First-principles data

rev-vdW-DF2 run on LuRh2PtB in P4/mmm finished: elastic stiffness constant C33 = 387.5 GPa, elastic stiffness constant C44 = 59.60 GPa, Voigt-Reuss-Hill Poisson ratio ν_VRH = 0.315, longitudinal acoustic velocity (polycrystalline average) = 4.867 km s⁻¹, transverse wave speed cT in a polycrystalline solid = 2.530 km s⁻¹, Debye temperature derived from elastic moduli = 344.5 K
GGA-PBEsol run on Ta3Cr2 in R-3m finished: elastic stiffness constant C33 = 282.4 GPa, elastic stiffness constant C44 = 102.8 GPa, Voigt-Reuss-Hill Poisson ratio ν_VRH = 0.365, longitudinal acoustic velocity (polycrystalline average) = 4.710 km s⁻¹, transverse wave speed cT in a polycrystalline solid = 2.169 km s⁻¹, Debye temperature derived from elastic moduli = 294.7 K
vdW-DF3-opt1 run on RbCdP in P6₃/mmc finished: elastic stiffness constant C33 = 37.95 GPa, elastic stiffness constant C44 = 15.49 GPa, Voigt-Reuss-Hill Poisson ratio ν_VRH = 0.233, longitudinal acoustic velocity (polycrystalline average) = 3.780 km s⁻¹, transverse wave speed cT in a polycrystalline solid = 2.230 km s⁻¹, Debye temperature derived from elastic moduli = 238.8 K
GGA-PBEsol run on Mo₄ZnGaC₂ in P6̄m2 finished: elastic stiffness constant C33 = 305.5 GPa, elastic stiffness constant C44 = 138.0 GPa, Voigt-Reuss-Hill Poisson ratio ν_VRH = 0.268, longitudinal acoustic velocity (polycrystalline average) = 6.392 km s⁻¹, transverse wave speed cT in a polycrystalline solid = 3.598 km s⁻¹, Debye temperature derived from elastic moduli = 507.3 K
GGA-PBEsol run on Ta₂RhSi₂ in P4/mbm finished: elastic stiffness constant C33 = 274.9 GPa, elastic stiffness constant C44 = 140.7 GPa, Voigt-Reuss-Hill Poisson ratio ν_VRH = 0.306, longitudinal acoustic velocity (polycrystalline average) = 5.605 km s⁻¹, transverse wave speed cT in a polycrystalline solid = 2.965 km s⁻¹, Debye temperature derived from elastic moduli = 403.5 K
GGA-PBEsol run on PtAuSn₄ in P4/mmm finished: elastic stiffness constant C33 = 126.5 GPa, elastic stiffness constant C44 = 6.55 GPa, ħω_p (directional average) = 5.889 eV, Drude ħω_p (ab-plane component) = 5.467 eV, unscreened plasma frequency along c = 6.652 eV, direction-averaged ρλ = 12.73 10⁻¹⁶ Ω m²
rVV10 run on V₃Se₂ in I4/mmm finished: elastic stiffness constant C33 = 68.01 GPa, elastic stiffness constant C44 = 9.18 GPa, Voigt-Reuss-Hill Poisson ratio ν_VRH = 0.287
GGA-PBEsol run on Hf₄CuZn in P4/mmm finished: elastic stiffness constant C33 = 154.5 GPa, elastic stiffness constant C44 = 77.08 GPa, Voigt-Reuss-Hill Poisson ratio ν_VRH = 0.310, longitudinal acoustic velocity (polycrystalline average) = 3.938 km s⁻¹, transverse wave speed cT in a polycrystalline solid = 2.065 km s⁻¹, Debye temperature derived from elastic moduli = 259.7 K
GGA-PBEsol run on TaNi6Sn in P4/mmm finished: elastic stiffness constant C33 = 296.0 GPa, elastic stiffness constant C44 = 111.3 GPa, Voigt-Reuss-Hill Poisson ratio ν_VRH = 0.306, longitudinal acoustic velocity (polycrystalline average) = 5.521 km s⁻¹, transverse wave speed cT in a polycrystalline solid = 2.920 km s⁻¹, Debye temperature derived from elastic moduli = 422.5 K
GGA-PBEsol run on ScTiAg₈ in P4/m finished: elastic stiffness constant C33 = 153.2 GPa, elastic stiffness constant C44 = 76.48 GPa, Voigt-Reuss-Hill Poisson ratio ν_VRH = 0.326, longitudinal acoustic velocity (polycrystalline average) = 4.426 km s⁻¹, transverse wave speed cT in a polycrystalline solid = 2.249 km s⁻¹, Debye temperature derived from elastic moduli = 293.4 K
GGA-PBEsol run on ZrNiAuAl in P3̄m1 finished: elastic stiffness constant C33 = 261.6 GPa, elastic stiffness constant C44 = 66.12 GPa, Voigt-Reuss-Hill Poisson ratio ν_VRH = 0.307, longitudinal acoustic velocity (polycrystalline average) = 5.105 km s⁻¹, transverse wave speed cT in a polycrystalline solid = 2.691 km s⁻¹, Debye temperature derived from elastic moduli = 353.9 K
GGA-PBEsol run on Ir₄Ga₃Zn in P4/mmm finished: elastic stiffness constant C33 = 361.6 GPa, elastic stiffness constant C44 = 94.95 GPa, Voigt-Reuss-Hill Poisson ratio ν_VRH = 0.327, longitudinal acoustic velocity (polycrystalline average) = 4.836 km s⁻¹, transverse wave speed cT in a polycrystalline solid = 2.450 km s⁻¹, Debye temperature derived from elastic moduli = 342.3 K